DFT results

## SOD-MgO, (001) plane strained biaxially by -1%
PBE results
static dielectric constant: 4.6
measured: unstrained MgO (phase not stated): static permittivity = 10 (77 K, at 10 GHz)

## layered hexagonal AlN (P63/mmc)
PBE+D3(BJ)-ATM results
static dielectric constant: 22.1
measured: AlN (hexagonal, P63mc): static permittivity = 8.9 (at 1 MHz)

## K2Sb2Al2O7 (P-3m1)
PBEsol results
static dielectric constant: 8.3

## Mg3ZnO4 (P-43m), under biaxial strain of -1.5% in the (001) plane, other dimensions fixed
PBE results
static dielectric constant: 6.5

## YHF2 (P4/mmm)
LDA results
static dielectric constant: 7.5

## cubic HfO2 (Fm-3m)
PBE results
static dielectric constant: 38.7
measured: static permittivity = 22 (single crystal, 298 K, stabilized with 15% yttria)

## InGa3Al2N6 (P-4m2), -1.5% biaxial strain in the (001) plane
PBE results
static dielectric constant: 10.7

## alpha-cristobalite SiO2 (P41212)
PBEsol results
static dielectric constant: 4.0
measured: static permittivity = 3.81 (cristobalite, ceramic, microwave frequency)

## AgCl (P6_3mc)
PBEsol results
remark: doubtful
static dielectric constant: 6.8
measured: AgCl (Fm-3m): static permittivity = 11.2 (298 K)

## MgZnO2 (R3m), +1.6% biaxial strain in the (0001) plane
PBEsol results
static dielectric constant: 7.9

## Ga2PAs (Pmn21), +1% biaxial strain in the (001) plane
r2SCAN results
static dielectric constant: 12.6

## TaNbO5 (Pmc2_1), (010) plane strained biaxially by +2.4%
PBEsol results
static dielectric constant: 16.1

## CdI2-type MgI2 (P-3m1)
PBE+D4 results
static dielectric constant: 7.5

## tetragonal PbTiO3
PBEsol results
remark: doubtful
static dielectric constant: 77.6
measured: static permittivity = 190 (perovskite, practical ceramic, possibly modified)

## Ca2GaTaO6 (I4/m)
PBEsol results
static dielectric constant: 36.9
measured: Ca2GaTaO6 (complex perovskite): static permittivity = 25 (at microwave frequency)

## Rb4HCl3 (P4/mmm), (100) plane strained biaxially by -0.5%
PBEsol results
static dielectric constant: 8.9

## ZrO2 (P42/nmc), +2% uniaxial strain along [110]
PBEsol results
static dielectric constant: 65.4
measured: unstrained ZrO2 (tetragonal, P42/nmc): static permittivity = 26 (ceramic, 298 K, at 100 kHz)

## Ba2CaMoO6 (Fm-3m), -1.5% biaxial strain in the (001) plane
PBE results
static dielectric constant: 50.1

## Mo2Se3Te (P3m1), +0.5% biaxial strain in the (0001) plane
PBE+D3(BJ) results
remark: doubtful
static dielectric constant: 16.4

## CsCl (Pm-3m), (110) plane strained biaxially by -4.5%
LDA results
static dielectric constant: 6.8
measured: unstrained CsCl (CsCl structure, Pm-3m): static permittivity = 6.98 (300 K, 500 Hz to 20 MHz)

## chalcopyrite AgAlTe2, ε_[100] = +1.5%, uniaxial
LDA results
remark: doubtful
static dielectric constant: 10.9

## InAl3P2As2 (Pmm2)
PBEsol results
remark: doubtful
static dielectric constant: 12.0

## defect chalcopyrite CdAl2Te4 (I-4)
PBE results
static dielectric constant: 10.7

## NaSbF6 (Fm-3m), ε_[110] = +0.8%, uniaxial
PBEsol results
static dielectric constant: 3.5